Simulation summary

hydrogen-passivated (2×1) reconstruction of the silicon (001) surface, outside the reaction site, reaction Ge2H6(g) → GeH3* + GeH3* (dissociative adsorption; GeH3 goes to the Si atom and GeH3 to the C atom) at the two atoms of one dimer (bare Si and bare C), in-plane supercell area 2.36 nm²; transition-state theory on r2SCAN+rVV10 (remark: this method missed its lab check on barriers); common logarithm of the barrier-crossing frequency per free site, in s⁻¹, from the gas at 1 Torr and 400 °C: 0.1; common logarithm of the barrier-crossing frequency per free site, in s⁻¹, from the gas at 1 Torr and 600 °C: 0.5; common logarithm of the barrier-crossing frequency per free site, in s⁻¹, from the gas at 1 Torr and 800 °C: 0.8; common logarithm of the barrier-crossing frequency per free site, in s⁻¹, from the gas at 1 Torr and 1000 °C: 1.1; base-10 logarithm of the rate constant (s⁻¹) at 400 °C, with the adsorbed state as the initial state: 8.3; base-10 logarithm of the rate constant (s⁻¹) at 600 °C, with the adsorbed state as the initial state: 9.2
gaseous SnMe3(acac), name: (acetylacetonato)trimethyltin; binary-encounter-Bethe (BEB) theory on Hartree-Fock orbitals with an ωB97M-V threshold (remark: not checked against measurements); total electron-impact ionization cross section Q_ion(70 eV): 26.2 Å²; total electron-impact ionization cross section Q_ion(100 eV): 25.7 Å²; total electron-impact ionization cross section Q_ion(200 eV): 20.6 Å²; total electron-impact ionization cross section Q_ion(500 eV): 12.1 Å²; total electron-impact ionization cross section Q_ion(1000 eV): 7.36 Å²
clean Ru(0001) surface, surface Ru atom (bonded to 9 Ru, and to O and C of the adsorbate; level with the adsorbate-free surface's top heavy atom; one of 2 alike) beside intact adsorbed CoCp(CO)2, surface coverage 0.99 nm⁻²; r2SCAN ΔSCF on r2SCAN+rVV10 geometries (remark: its lab check passed, but had no case like this; at best metastable, as a reacted form is lower); Ru 3d5/2 core-level binding energy (CLBE, Fermi-level reference, aligned to one measured peak): 279.91 eV; Ru 3d5/2 CLS relative to the substrate component: -0.09 eV; Ru 3d5/2 initial-state shift vs. the substrate line: -0.07 eV; Ru 3d5/2 XPS shift due to final-state effects, measured from the substrate's own peak: -0.02 eV
m-zirconia, Ti interstitial migration, path: the lowest for long-range travel along one line, charge +4; r²SCAN (remark: a rival form or path lies close; it may have changed its form; not checked against measurements); energy barrier to migration with the cell volume changed hydrostatically by +1.5%: 2.126 eV; Em at +2% biaxial (001) in-plane strain: 2.065 eV; migration energy at +1% strain under uniaxial stress along [100]: 2.211 eV
tetragonal (P42/nmc) HfO2 with Gd on 6.25% of the cation sites and Ta on 6.25% of the cation sites, stress-free, one quasi-random Hf28Gd2Ta2O64 cell; DFT-LDA (remark: not checked against measurements; the tetragonal cell is distorted, and is tetragonal only on average); min(apc, bpc, cpc): 5.052 angstrom; bpc (apc ≤ bpc ≤ cpc): 5.053 angstrom; max(apc, bpc, cpc): 5.080 angstrom
the reaction Mo(NH2)I* → Mo(NH)I* + H* on Mo/N-terminated β-Mo2N(001); rev-vdW-DF2 (remark: the program warned about an electronic state); N–H distance in the transition state, breaking bond: 1.44 angstrom; ν‡ (magnitude of the imaginary frequency, fixed slab): 1341 cm^-1; net Bader charge on the adsorbate in the activated complex: -0.61 e; ZPVE correction to the forward barrier height: -0.21 eV
the reaction CH3N(C)CH2* + O* → CH3N(C)CH* + OH* on W(110); RPBE//rev-vdW-DF2; Ea relative to separately adsorbed reactants: 1.61 eV
ZrO₂ in the monoclinic P21/c phase with cation-site fractions of 6.25% Al and 3.12% Ce and a compensating O-site vacancy fraction of 1.56%, fully relaxed, single Zr₂₉Al₂CeO₆₃ SQS; r2SCAN+rVV10 (remark: not checked against measurements); min(apc, bpc, cpc): 5.130 angstrom; bpc (apc ≤ bpc ≤ cpc): 5.200 angstrom; max(apc, bpc, cpc): 5.284 angstrom
Ti(CH₃NCH₂)(N(CH₃)₂) on TiN(100) terminated by both N and Ti; RPBE//rev-vdW-DF2 (remark: the same calculation in rev-vdW-DF2 missed its lab check); formation energy (reference phases: Ti(s), CH₄(g), NH₃(g), H₂(g)): 4.56 eV
N substituting for one Al atom at a depth of 4.4 Å in Al/Ir-terminated IrAl(110), N displaced from the lattice site after relaxation; rev-vdW-DF2 (remark: this method missed its lab check on pure metals); substitution energy of N for Al (N referenced to gas-phase NH₃ minus 3/2 H₂, Al to solid Al): 5.96 eV
wurtzite GaN with Sc on 33.3% of the cation sites, (0001) film at +1% biaxial strain, one quasi-random Ga32Sc16N48 cell; GGA-PBEsol (remark: the same calculation in HSE06 missed its lab check); calculated VBM–CBM gap (counting any defect levels): 2.35 eV
gaseous Mo(CO), name: carbonylmolybdenum; ωB97M-V//ωB97X-D3(BJ) (remark: not checked against measurements; a ground state's spin is unsure; spin-contaminated); adiabatic EA: 0.87 eV; vertical photodetachment energy of the anion: 0.90 eV